DFT results

| Formula | Space group | Case | Method | Phonon-limited resistivity at 300 K [μΩ cm] |
|---|---|---|---|---|
| NaLaYAg | P4mm | - | PBEsol | 122.0 |
| InZrAg | P63/mmc | on the lattice of MgZrAg | r2SCAN | 35.0 |
| V2MoPd | P4/nmm | - | r2SCAN | 22.0 |
| ScGaAl | P4/nmm | - | PBEsol | 24.3 |
| HfZr3CN3 | P3m1 | - | PBEsol | 19.6 |
| HfTaNbC3 | P-3m1 | - | r2SCAN | 28.6 |
| TiPdSn | P63/mmc | - | PBEsol | 35.2 |
| MgScHf | P4/nmm | - | PBEsol | 35.7 |
| ZrAuAl2 | P4/mmm | cell parameters taken from ZrAuGa2 | r2SCAN | 16.0 |
| Ca2Pd3Sb | R-3m | - | r2SCAN | 16.5 |
| Ag2SbTe | P-6m2 | - | PBEsol | 19.2 |
| YRhCuSi2 | I-4m2 | cell parameters taken from YAuCuSi2 | PBEsol | 28.8 |